First-principles data

According to DFT (r2SCAN), Ca5Au2Ge (I4/mcm) has a bulk modulus of 41 GPa.

According to DFT (r2SCAN), BaMgSi (P4/nmm) has an absorption of a small sphere in water (400 to 700 nm) of 11 μm²/μm³ and an absorption of a small sphere in water (700 to 1350 nm) of 1.7 μm²/μm³.

According to r²SCAN+rVV10, Cs5BiF2 (Cmcm) has a field gradient Vzz (Bi) of -23.4 ×10²¹ V/m², a field gradient's asymmetry (Bi) of 1, a quadrupole coupling size (Bi) of 239 MHz, a highest NQR line (Bi) of 36.4 MHz, a field gradient Vzz (F) of 0.94 ×10²¹ V/m² and a field gradient's asymmetry (F) of 0.23.

According to r²SCAN+rVV10, Ba3PtS2 (Immm) has a gap slope with pressure of -21.1 meV/GPa, a calculated gap slope with log volume of 0.95 eV, a calculated least direct gap slope with log volume of 0.95 eV and a hydrostatic bulk modulus of 45.0 GPa.

According to DFT (r2SCAN), CaNiBN (P4/nmm) (remark: metallic, and in good metals electrons carry most of the heat) has an electronic thermal conductivity by Wiedemann Franz at 300 K of 15 W/(m K), a bulk over shear modulus of 1.71, a longitudinal sound speed of 7.49 km/s, a transverse sound speed of 4.29 km/s, a mean sound speed of 4.77 km/s, a Debye temperature of 626 K and a minimum lattice thermal conductivity of 1.7 W/(m K).

At the DFT (r2SCAN) level, PdCuZn2 (Pmmn) shows a states at the Fermi level per eV per atom of its element (Pd 4d) of 0.20, a states at the Fermi level per eV per atom of its element (Cu 3d) of 0.097 and a states at the Fermi level per eV per atom of its element (Zn 3d) of 0.007.

At the DFT (r2SCAN) level, PaCu2Sn (P63/mmc) shows a states at the Fermi level of 0.44 per eV per atom.

According to r²SCAN+rVV10, C11H12O6 (P-1) has an energy above hull of 210 meV/atom, a cohesive energy of 4.93 eV/atom and a density of 1.58 g/cm³.

According to DFT (r2SCAN), Rb4TlY3O8 (R-3m) has an electron mass (in the ab plane) of 0.34 m_e and an electron mass (along c) of 0.61 m_e.

According to DFT (r2SCAN), Mn3Ge (Pmmn) has a mean Bader charge (Mn) of 0.28 e and a mean Bader charge (Ge) of -0.85 e.

According to r²SCAN+rVV10, Fr3TeSe (P-6) has an electrons per atom (filled shells, Te 5s) of 1.9, a band centre from the valence band top (filled shells, Te 5s) of -9.18 eV, an electrons per atom (filled shells, Te 5p) of 5.3, a band centre from the valence band top (filled shells, Te 5p) of -0.54 eV, an electrons per atom (filled shells, Se 4p) of 4.8 and a band centre from the valence band top (filled shells, Se 4p) of -1.70 eV.

At the r²SCAN+rVV10 shifted to the HSE06 gap level, C30H26CuN4O4 (P-1) shows a refractive index at 589 nm (at 28° from a) of 1.67, a refractive index at 589 nm (at 10° from b) of 1.70 and a refractive index at 589 nm (at 26° from c) of 1.95.

According to DFT (r2SCAN), Sr2Rh2Si (C2/c) has a formation energy of -0.64 eV per atom.

At the r²SCAN+rVV10 level, CuSe3I (R-3m) shows an electron density of states mass of 0.99 m_e, an effective density of conduction states at 300 K of 2.5e+19 per cm³, a distance to the next conduction band of 0.31 eV, a hole mass of 3.5 m_e, a hole density of states mass of 5.9 m_e and an effective density of valence states at 300 K of 3.6e+20 per cm³.

At the DFT (r2SCAN) level, MnPtZn4 (P21/m) shows a sizes of spin moments (with spin-orbit coupling, Mn) of 3.86 μB.

At the DFT (r2SCAN) level, Li4Pu3AsS8 (R-3m) shows a nearest neighbours (As–S) of 2.64 Å, a nearest neighbours (Li–S) of 2.71 Å and a nearest neighbours (Pu–S) of 2.76 Å.

At the hybrid DFT (HSE06) level, Li3AlN2 (Ia-3) shows a calculated least direct gap of 4.15 eV and a calculated band gap with spin-orbit coupling of 4.15 eV. In experiments on it, the band gap is 4.4 eV (cubic) and the band gap is 4.4 eV (direct).

According to DFT (r2SCAN), Sr2ZrRh4Sb3 (P-4m2) has a plasma frequency of 2.44 eV, a rms Fermi velocity of 3.16 ×10⁵ m/s, a resistivity times mean free path of 28.7 ×10⁻¹⁶ Ω m², a lowest plasma frequency of 2.13 eV, a highest plasma frequency of 2.58 eV and a resistivity times mean free path along best axis of 26.9 ×10⁻¹⁶ Ω m².

According to DFT (r2SCAN), NiRhB (Fdd2) has a resistivity times mean free path along worst axis of 18.6 ×10⁻¹⁶ Ω m².

According to DFT (r2SCAN), MgZr5N6 (C2/m) has an absorption of a small sphere in water (400 to 700 nm) of 48 μm²/μm³ and an absorption of a small sphere in water (700 to 1350 nm) of 3.0 μm²/μm³.

At the r²SCAN+U shifted to the HSE06 gap level, Mg2NiO3 (P-3m1) shows a refractive index at long wavelengths of 1.82, an electronic permittivity of 3.33, a refractive index at 589 nm of 1.85, a birefringence at long wavelengths of 0.001, a birefringence at 589 nm of 0.001 and a Abbe number of 45.

According to DFT (r2SCAN), Ag2TiGeO5 (Cmc21) has a gap slope with pressure of 20.2 meV/GPa, a calculated gap slope with log volume of -1.54 eV, a calculated least direct gap slope with log volume of -1.54 eV and a hydrostatic bulk modulus of 76.2 GPa.

At the r²SCAN+rVV10 level, Cs2TaBr2Cl4 (I4/mmm) shows a hole mass (in the ab plane) of 2.1 m_e and a hole mass (along c) of 1.6 m_e.

According to DFT (r2SCAN), AuZnIn (F-43m) has a shear modulus of 14.8 GPa, a Young's modulus of 42.1 GPa, a Poisson ratio of 0.42, a density of 10 g/cm³, a hydrostatic bulk modulus of 86.4 GPa and a universal anisotropy index of 0.35.